Within r2SCAN meta-GGA, hexagonal Lu₂ScBi₃ (P6₃/mcm) is found to have a magnetic moment of 0.00 μB per atom.